First-principles data

We ran r2SCAN+rVV10 on an N atom (in C6H18HfN3; bonded to 2 C and Hf; one of 2 alike) of the adsorbed product of the step O-H* + Hf(NMe2)4 → O-Hf(NMe2)3* + HNMe2 on hydroxylated monoclinic ZrO2(001), with 7.5 bridging OH per nm² (coverage 0.93 per nm²) (remark: the product may have lower forms) and found that its length of the shortest nitrogen–carbon bond is 1.44 Å, its longest N-C bond distance is 1.45 Å, its N-Hf bond distance is 2.08 Å and its z − z(top heavy atom of the adsorbate-free surface) is 2.6 Å. We ran HSE06 on the Ta–Sc complex (Ta_Hf–Sc_Hf) in ordered Hf0.5Zr0.5O2 (Pc, monoclinic) (polar orthorhombic phase, Hf and Zr in alternate (001) planes, charge -1, spin 1/2, about C1 symmetry, nucleus: O with 1 Ta at 2.05 Å, 1 Zr at 2.13 Å and 1 Hf at 2.15 Å, 2.05 Å from the atom with the most spin) and found that its ¹⁷O A_iso is 4.09 MHz, its anisotropic ¹⁷O hyperfine coupling constant b (A∥ = a + 2b) is -3.54 MHz, its eQV_zz/h at the ¹⁷O nucleus is 2.64 MHz, its electric field gradient asymmetry parameter is 0.18, its N↑ − N↓ in the atom's Voronoi cell is 0.040 electrons and its local s-channel spin population (PAW-sphere projection) is -0.001 electrons. When an O atom (bonded to 1 In and 3 Zn; 3.26 Å from the defect) at an O vacancy with one H 3.1 Å away (charge -1; as H on metal; the missing O was bonded to 1 In, 1 Ga and 2 Zn; the metals nearest to the vacant site are In at 1.7 Å, In at 2.1 Å, Zn at 2.2 Å, Ga at 2.7 Å and Zn at 3.2 Å) in a-InGaZnO (In:Ga:Zn = 1:1:2) is calculated with LAK on r2SCAN geometries (remark: such values missed their lab check; a learned potential made the glass; metals trap two of the electrons, and in HSE06 such forms are almost never as stable as charge +1; includes a lasting rearrangement of the glass), the electric quadrupole coupling constant C_Q of the O-17 nucleus is -0.90 MHz. We ran rev-vdW-DF2 on the band of the Ru-O stretch of O bonded to Mo and Ru (one mode per cell) at the reacting site after the step MoO2Cl* → MoO2* + Cl* (earlier: MoO2Cl2 dissociates at its bond to Cl) on adsorbate-free Ru(0001) (A_cell = 1.0 nm²) (remark: such values missed their lab check in r2SCAN+rVV10; the product may have lower forms) and found that its harmonic vibrational frequency is 379 cm-1. When an O atom (bonded to 4 In; 2.66 Å from the defect) at an O vacancy holding two H (charge 0; as two H on metals; the missing O was bonded to 3 In; nearest metals In at 2.1 Å, In at 2.2 Å, In at 2.2 Å, In at 3.0 Å and In at 3.4 Å) in a-InGaZnO (In:Ga:Zn = 4:1:1) is calculated with r2SCAN (remark: such values missed their lab check; a learned potential made the glass), the electric quadrupole coupling constant C_Q of the O-17 nucleus is -1.77 MHz and the quadrupolar asymmetry parameter η_Q is 0.72. We ran r2SCAN-D4//ωB97X-D3(BJ) on the gas-phase oxidative addition of SiH2Cl2 to the N,N'-dimethylacetamidinate complex Rh(Me-amd)(CO), forming Rh(Me-amd)(SiH2Cl)Cl(CO) (Me-amd: N,N'-dimethylacetamidinate) (remark: the same calculation in ωB97M-V missed its lab check on transition metals' reaction enthalpies) and found that its reaction enthalpy ΔH_r (298 K) is -154.1 kJ mol⁻¹. When an O atom (bonded to 2 In, 1 Ga and 1 Zn; 2.57 Å from the defect) at an O vacancy holding one H (charge -1; as H on metal; the missing O was bonded to 1 In, 1 Ga and 1 Zn; nearest metals Ga at 1.6 Å, In at 1.9 Å, Zn at 1.9 Å, Ga at 3.2 Å and In at 3.5 Å) in a-InGaZnO4 (cooling rate 3 K/ps) is calculated with LAK on r2SCAN geometries (remark: such values missed their lab check; a learned potential made the glass; metals trap two of the electrons, and in HSE06 such forms are almost never as stable as charge +1; includes a lasting rearrangement of the glass), the electric quadrupole coupling constant C_Q of the O-17 nucleus is 5.73 MHz. When the reaction La-O + CH3OH → La-OCH3 + H-O of one molecule with one La-O bond in a-La2Si2O7 (one representative site: d(La–O) = 2.64 Å, attacked La neighbors 8 O, leaving O neighbors 1 Si + 3 La, ∠La–O–X = 94°, 98°, 113° from this bond) is calculated with rev-vdW-DF2 on r2SCAN+rVV10 geometries (remark: the same calculation in r2SCAN+rVV10 missed its lab check on reaction energies; a learned potential made the glass; other bonds change too; the search is unsure in glasses with a metal), the net reaction energy E_rxn (reference: molecule in vacuum and empty glass matrix, negative values favorable) is 1.55 eV. When the S–S complex (S_Si–S_Si) in c-Si (charge +1, spin 1/2, about D3d symmetry, nucleus: Si with 4 Si at 2.35 to 2.36 Å, 4.51 Å from the atom with the most spin, mean of 6 alike) is calculated with HSE06 (remark: probably depends on the cell's size; sensitive to the k-mesh), the N↑ − N↓ in the atom's Voronoi cell is 0.002 electrons and the local s-channel spin population (PAW-sphere projection) is 0.001 electrons. When interstitial Au in wurtzite CdSe (dopant-favourable growth limit, μ_Au − μ_Au(elemental) = 0 eV) is calculated with r2SCAN+rVV10 with HSE06 band edges + a hydrogenic model with r2SCAN's band mass (remark: a lower state may be missing; not checked against measurements), the E_form at the VBM (q = 0) is 1.80 eV. We ran ωB97M-V//ωB97X-D3(BJ) on gaseous Mo(NH3) (name: amminemolybdenum) and found that its Mo 5s weight in the excess-electron MO of the fragmented anion is 94 %, its contribution from outside the free atoms' occupied shells to the added electron's orbital in the fragmented anion is 4 % and its root-mean-square (RMS) radius of the attached electron's orbital in the fragmented anion is 2.8 Å. We ran RPBE//rev-vdW-DF2 on MoI3* dissociation to MoI2* + I* over the hexagonal MoSi2(10-11) surface with Si termination (remark: the surface itself rearranges; no saddle, as the path falls straight to the products) and found that its E_a along the proposed path (from the adsorbed reactant) is 0.00 eV. We ran DD-PBE0 on HSE06 geometries on F on C's site next to vanadium (V, which isn't a vacancy) on Si's site in 4H-SiC (P63mc) (4H polytype, charge +2, spin 1, on the hexagonal site of C and the quasi-cubic site of Si, about C1 symmetry, nucleus: Si with 4 C at 1.85 to 1.91 Å, 3.1 Å from the atom with the most spin, mean of 2 alike) (remark: the isotropic part lacks core polarization) and found that its isotropic part of the ²⁹Si hyperfine tensor is -14.0 MHz and its anisotropic HF interaction constant b for ²⁹Si (defined by A∥ = a + 2b) is -0.89 MHz. When the reaction Al(acac)(CH3)2* → Al(acac)(CH3)* + CH3* on Al-terminated Ni2Al3(10-11) (acac: acetylacetonate) is calculated with harmonic transition-state theory on optB88-vdW//rev-vdW-DF2 (remark: the same calculation in rev-vdW-DF2 missed its lab check on barriers), the lg(k_fwd/s⁻¹) at 200 °C is 7.3, the lg(k_fwd/s⁻¹) at 300 °C is 8.1, the lg(k_fwd/s⁻¹) at 400 °C is 8.7, the lg(k_rev/s⁻¹) at 300 °C, site-normalised, unit coverages is 4.4 and the log10 of the reactive sticking coefficient at 300 °C is 0.0. We ran r2SCAN ΔSCF on r2SCAN+rVV10 geometries on a Cl atom (in Cl2H2O2W; bonded to W) of the adsorbed product of the step O-WCl3(OH)* + H2O → O-WCl2(OH)2* + HCl (earlier: WCl5 binds at O-H and loses Cl as HCl, then H2O replaces the grafted group's Cl with OH, releasing HCl) on α-cristobalite SiO2(101) slab with single (Q3) silanols at a coverage of 4.9 nm⁻² (surface coverage 0.61 nm⁻²) (remark: not checked against measurements; the product may have lower forms) and found that its Cl 2p3/2 binding energy minus that of Cl bonded to H in gaseous HCl is -2.56 eV, its ΔBE_initial(Cl 2p3/2) vs. Cl bonded to H in HCl(g) is -0.29 eV and its final-state relaxation contribution to the Cl 2p3/2 chemical shift from chlorine bonded to hydrogen in the free HCl molecule is -2.27 eV. When a freestanding (111)-oriented HfO2 thin film 6 cation layers thick, cut from the ferroelectric orthorhombic Pca2_1 phase (c-polarized, +P face with 1 extra OH⁻ and −P face with 1 extra H⁺, doped 2 Al for Hf with 1 O vacancy per 45 Å² cell, dopants at the −P surface) is calculated with r2SCAN on r2SCAN+rVV10 geometries (remark: not checked against measurements; includes a lasting rearrangement of the host), the solution energy relative to corundum and monoclinic HfO2 is 0.613 eV per Al. When an O atom (bonded to 1 Ga and 3 Zn at 1.93 to 2.00 Å) in a-GaZnO (Ga:Zn = 1:1) (non-defective cell, melt-quench realization 5) is calculated with LAK on r2SCAN geometries (remark: such values missed their lab check; a learned potential made the glass), the electric quadrupole coupling constant C_Q of the O-17 nucleus is 3.13 MHz. When the reaction Se-Se + HCl → Se-Cl + H-Se of one molecule with one Se-Se bond in a-GeSe2 (at one 2.44 Å bond picked as typical, with the attacked Se bonded to 1 Ge and 1 Se, and the leaving Se to 1 Ge and 1 Se at an angle of 93° to the bond) is calculated with PBE0-D3(BJ) on r2SCAN+rVV10 geometries (remark: not checked against measurements; a learned potential made the glass), the pre-reaction complex (PRC) formation energy from the free gas molecule and the empty glass host is -0.49 eV. When WSi2 (I4/mmm, tetragonal) (Si excess of 0.2 at.%) is calculated with PBEsol + transition-state theory with r2SCAN vibrations (remark: the same calculation in r2SCAN missed its lab check on diffusion in compounds; a lower path may exist; may not be converged with the cell's size), the local Arrhenius slope −k_B ∂ln D/∂(1/T) at 300 °C for net-transport, non-tracer D of W within the basal plane is 5.12 eV, the common logarithm of the basal-plane net-transport diffusivity (not the tracer value) of tungsten in cm²/s at 100 °C is -72.4, the common logarithm of the basal-plane net-transport diffusivity (not the tracer value) of tungsten in cm²/s at 300 °C is -48.2 and the common logarithm of the basal-plane net-transport diffusivity (not the tracer value) of tungsten in cm²/s at 400 °C is -41.6. We ran r2SCAN on K diffusion via vacancies in CoSi2 (Fm-3m, cubic) (replacing silicon, with a silicon-site vacancy as its partner) (remark: not checked against measurements; the host rearranges differently round the pair and the lone vacancy) and found that its solute–vacancy binding enthalpy at 0 K (positive when the pair is bound) is 4.06 eV. When interstitial Ni in YAG (Y3Al5O12) (Ia-3d) is calculated with HSE06 (remark: a lower state may be missing; this method missed its lab check on levels), the zero-phonon line energy E_ZPL for capture of a hole by the defect with charge +1 is 3.20 eV, the E_rel (h⁺ capture at q = +1) is 1.91 eV, the ⟨ħω⟩ (h⁺ capture, initial q = +1) is 50 meV, the classical hole capture barrier (q = +1) is 0.22 eV, the emission peak energy for radiative hole capture in charge state +1 is 1.29 eV and the luminescence band width at 300 K for capture of a hole by the defect with charge +1 is 0.84 eV. When a bilayer of WSiGeN4 (N-Si-N-W-N-Ge-N from the bottom) on MoSi2N4 sliding from AbBcBbA BcCaCcB to AbBcBbA CaAbAaC stacking (bottom-up stacking notation, uppercase anions, strained into a commensurate 1×1 cell) is calculated with r2SCAN+rVV10 (remark: not checked against measurements), the interlayer binding energy (in AbBcBbA CaAbAaC stacking) is 26.88 meV/Å², the sliding barrier (out of AbBcBbA CaAbAaC stacking) is 13.44 meV per unit cell, the sliding barrier per area (out of AbBcBbA CaAbAaC stacking) is 1.824 meV/Å², the sliding barrier (out of AbBcBbA BcCaCcB stacking) is 13.42 meV per unit cell and the peak interlayer shear stress (out of AbBcBbA CaAbAaC stacking) is 547 MPa. When a Cl atom (in Cl4Ta; bonded to Ta, and to Zn of the surface) of reacted TaCl5 (split into Cl4Ta (on O and Zn) and Cl (on Zn)) on hydroxylated wurtzite ZnO(0001) (5.6 bridging OH/nm²) (surface coverage 0.92 nm⁻²) is calculated with PBEsol ΔSCF on r2SCAN+rVV10 geometries (remark: not checked against measurements; the slab has an unscreened polarization field; other products may be lower), the Cl 2p3/2 core-electron binding-energy shift relative to molecular TaCl5 in the gas phase, Cl bound to Ta, mean over 5 atoms is -4.14 eV. We ran PBEsol with a finer k-mesh on r2SCAN+rVV10 geometries on an IrO2(100)(O-terminated)/Hf0.5Zr0.5O2(001)/IrO2(100)(O-terminated) supercell in short circuit, with Hf0.5Zr0.5O2 in the monoclinic P21/c phase (8 cation planes thick, ordered alloy, clamped to the polar phase's lattice, twofold axis a along the polar phase's long axis, rutile IrO2 strained to fit the film, abrupt single-domain model) (remark: the same calculation in HSE06 missed its lab check) and found that its mean electron SBH of the two contacts is 2.03 eV and its two-interface average hole barrier Φ_h is 1.76 eV. We ran HSE06 on an O vacancy in the near-interface region of crystalline monoclinic HfO2(001) on amorphous SiO2 (z = 0.8 Å into m-HfO2, with z = 0 at interface 2) (remark: one site in one model; shallow levels aren't counted; a lower state of another sort isn't counted) and found that its thermodynamically stable charge state at E_F = E_VBM of monoclinic HfO2 is 2 e and its stable charge state for a Fermi level at the conduction band bottom of monoclinic HfO2 is -1 e. We ran harmonic transition-state theory on rev-vdW-DF2 on the reaction Ni(CH2CHCH2)(Cp)* → Ni(Cp)* + CH2CHCH2* on Ni-terminated δ-Ni2Si(100) (axes b < a < c) precovered with 3.8 Cl per nm² (1.05 nm² cell) (remark: this method missed its lab check on clean surfaces' barriers; the layer rearranges into a higher form than its reference, and a lower one may exist; the barrier may be too high, as the path starts above the reactants' lowest state; may be too fast, as any rise to the separated fragments isn't counted) and found that its lg(k_fwd/s⁻¹) at 200 °C is 8.1, its lg(k_fwd/s⁻¹) at 300 °C is 9.1 and its lg(k_fwd/s⁻¹) at 400 °C is 9.7. When the gas-phase protolysis PtH(CH3)(cod) + H2 → PtH2(cod) + CH4 (cod: 1,5-cyclooctadiene) is calculated with transition-state theory with Eckart tunneling on PBE0-D3(BJ)//ωB97X-D3(BJ) (remark: the same calculation in ωB97M-V missed its lab check on rates), the log10 of the high-pressure-limit rate constant (cm³ molecule⁻¹ s⁻¹) at 100 °C is -25.6, the log10 of the high-pressure-limit rate constant (cm³ molecule⁻¹ s⁻¹) at 200 °C is -22.9, the log10 of the high-pressure-limit rate constant (cm³ molecule⁻¹ s⁻¹) at 300 °C is -21.1 and the log10 of the high-pressure-limit rate constant (cm³ molecule⁻¹ s⁻¹) at 400 °C is -19.8. We ran LAK on r2SCAN geometries on an O atom (bonded to 2 In and 2 Zn; 2.94 Å from the defect) at an O vacancy holding two H (charge 0; as two H on metals; the missing O was bonded to 3 In and 1 Zn; nearest metals In at 2.0 Å, In at 2.1 Å, In at 2.4 Å, Zn at 2.7 Å and In at 3.3 Å) in amorphous In-Zn oxide (In:Zn = 2:1) (remark: such values missed their lab check; a learned potential made the glass) and found that its electric quadrupole coupling constant C_Q of the O-17 nucleus is -2.73 MHz. We ran rev-vdW-DF2 on a 4-atom Nb nanocluster on a single-layer 1T-HfS2 nanosheet (minimum-energy configuration found, non-reacted with the surface) (remark: the same calculation in r2SCAN+rVV10 missed its lab check; rests on an intact structure that is metastable against reacting with the surface; the program warned about an electronic state) and found that its mean adsorption energy per atom relative to free atoms (positive = exothermic) is 5.54 eV. When randomly placed Ar atoms on Mo sites in Mo (Im-3m) (6.0 per 100 lattice sites, atoms at rest, averaged over directions) is calculated with PBEsol + Kubo-Greenwood, the residual resistivity ρ_0 is 48.6 uOhm cm and the concentration-normalised residual resistivity of the defects is 8.1 μΩ cm per % of sites. When an AbC BaC-stacked antiparallel heterobilayer of MgCl2 on HfS2 (bottom-up stacking notation, uppercase anions, strained into a commensurate 1×1 cell) is calculated with rev-vdW-DF2 with spin-orbit coupling (remark: not checked against measurements), the valence band maximum at the Γ point with respect to the top-surface vacuum level is -6.377 eV, the projected weight of the highest-energy valence band state on layer 1 from the bottom is 100 %, the projected weight of the highest-energy valence band state on layer 2 from the bottom is 0.00 %, the CB edge position (M point) vs. top vacuum level is -5.261 eV, the proportion of the conduction-band-edge state localised in layer 1 from the bottom is 100 % and the proportion of the conduction-band-edge state localised in layer 2 from the bottom is 0.00 %. When Pt on Ga's site in zinc-blende GaP (F-43m) (net spin 2 μB at charge +1 and 3 μB at charge 0) is calculated with HSE06 (remark: the spin is unsure; such barriers missed their lab check, and real ones can be far lower), the non-radiative hole-capture barrier by Marcus theory, starting from charge state 0 is 0.05 eV.